Crystal & Symmetry & Case & Method & Remark & Result \\
\hline
clean NiAl(110) & - & Cl atom (bonded to 2 Ni and Al of the surface) of reacted ClF3 (split into Cl (on Al and Ni) and 3 × F (on Al)), coverage 1.08 per nm² & PBEsol ΔSCF on r2SCAN+rVV10 geometries & not checked against measurements; other products may be lower & ΔE$_{B}$(Cl 2p3/2) relative to Cl bound to 3 F in ClF$_{3}$(g), with the adsorbate-free work function φ added to the Fermi-referenced E$_{B}$ -8.70 eV \\
pre-reaction complex for the gas-phase abstraction reaction Al(CH$_{3}$)$_{3}$ + OH → Al(CH$_{2}$)(CH$_{3}$)$_{2}$ + H$_{2}$O & - & doublet & ωB97X-D3(BJ) & - & C–H distance (bond broken in the reaction) 1.09 Å; C-H MBO (bond broken on reaction) 0.95; O–H distance (bond formed in the reaction) 3.08 Å; Mayer bond order (MBO) of the O–H bond created during the reaction 0.00 \\
NH3 adsorbed on bare monoclinic ZrO2(-111) & - & coverage 0.75 per nm², intact & r2SCAN+rVV10 & - & closest bonding distance of adsorbate N to surface Zr 2.38 Å; shortest N-H···O hydrogen bond length, from adsorbate H to acceptor O 2.20 Å; largest adsorption-induced change in N-H bond length 0.012 Å \\
gaseous MoCl3(PMe3)⁻ & - & quintet, anion of: trichloro(trimethylphosphine)molybdenum & ωB97X-D3(BJ) & - & net Hirshfeld charge on the Mo atom 0.22 e; lowest Cl Hirshfeld atomic charge -0.45 e; most positive Hirshfeld charge on a single Cl atom -0.41 e; Hirshfeld charge on the trimethylphosphine ligand 0.06 e; Hirshfeld spin population on the Mo atom 3.44; lowest Hirshfeld spin population among the chlorine atoms 0.12 \\
reaction Ru(cymene)(chd)* → Ru(cyclo[CH2CHCHCHCHCH])(cymene)* + H* on Ru(0001) precovered with 0.6 cymene per nm² & - & 1.59 nm² cell, chd: 1,3-cyclohexadiene, cymene: p-cymene & rev-vdW-DF2 & this method missed its lab check on clean surfaces' barriers & activation barrier relative to the adsorbed reactant 0.84 eV; coverage-induced shift of the transition-state energy from its clean-surface value, both relative to the gas phase 0.39 eV \\
F$_{2}$ adsorbate on the (101) surface of α-cristobalite SiO$_{2}$ bearing 2.4 Me3SiO– and 2.4 OH groups per nm² & - & coverage 0.61 per nm², reacted: split into F (on Si) and CH3F (with CH3 from the surface, unbound), 1 F-F bond opened & rev-vdW-DF2//r2SCAN+rVV10 & not checked against measurements; one of several forms of this termination; other products may be lower & reactive adsorption energy from the gas (negative if exothermic) -6.41 eV \\
gas-phase reaction W(OtBu)6 + H2O → W(OH)(OtBu)5 + tBuOH & - & - & PBE0-D3(BJ) & not checked against measurements; the barrier from the reactants' complex may be much higher & enthalpy of activation at 298 K (one step, relative to separated reactants) 162.0 kJ/mol; activation entropy ΔS‡ at 298 K and 1 bar, elementary step, referenced to the isolated reactants -193 J/(mol K) \\
clean TiN(100) & - & reaction [C5H9O2]* + Ru(tmm)(CO)3 → [C5H9O2]Ru(tmm)(CO)2* + CO (Ru(tmm)(CO)3 = tricarbonyl(trimethylenemethane)ruthenium) at a full inhibitor layer of pivalic acid (bound by tBuCOOH → C5H9O2* + ½ H2; 3.9 per nm²), less one molecule per cell,, 1.78 nm² cell, gas at 10 Pa & transition-state theory on rev-vdW-DF2//r2SCAN+rVV10 & not checked against measurements; from a constrained structure, not a true saddle; with estimated vibrations & common logarithm of the forward reaction rate coefficient (per second, from the adsorbed state) at 250 °C -44.9 \\
gas-phase reaction NbF5 + NH3 → NbF4(NH2) + HF & - & - & ωB97M(2)//PBE0-D3(BJ) & not checked against measurements & 298 K reaction enthalpy 54.3 kJ/mol \\
tantalum disilicide & P6$_{2}$22 & vacancy-mediated lithium diffusion, on Si's site, paired with a vacancy of Si & optB86b-vdW on r2SCAN geometries & not checked against measurements; a lower, disordered structure isn't counted; activation energies built on it missed their lab check & activation energy for migration in the [001] direction 0.59 eV; upper limit on the migration energy for diffusion in all three dimensions 1.32 eV; maximum saddle-point energy of the dopant-moving jumps, with the lowest dopant–vacancy pair as zero 0.29 eV \\
an O vacancy with added NH near the interface of amorphous Al2O3 on amorphous InGa3Zn2O8 & - & 0.7 Å into the amorphous Al2O3 from interface 1 & hybrid DFT (HSE06) & one site in one model; a lower structure may be missing; includes a wider rearrangement of the stack; not checked against measurements & dissociation energy into the defect plus a free NH radical (positive if bound), charge +2 conserved 1.96 eV; binding energy E$_{B}$ relative to the NH radical in vacuum (electron chemical potential at the VBM of amorphous InGa$_{3}$Zn$_{2}$O$_{8}$, positive means bound) 1.96 eV; NH binding energy E$_{b}$ (vs. free radical, positive = bound, E$_{F}$ at a-InGa$_{3}$Zn$_{2}$O$_{8}$ midgap) 2.00 eV; NH binding energy E$_{b}$ (vs. free radical, E$_{F}$ at the a-InGa$_{3}$Zn$_{2}$O$_{8}$ CBM, positive = bound) 4.86 eV \\
a-In-Ga-O (cation ratio In:Ga = 1:2) & - & O atom (bonded to 3 Ga at 1.83 to 2.06 Å), defect-free, quenched sample 2 & r2SCAN with semicore states & such values missed their lab check; a learned potential made the glass & ¹⁷O C_Q 5.13 MHz \\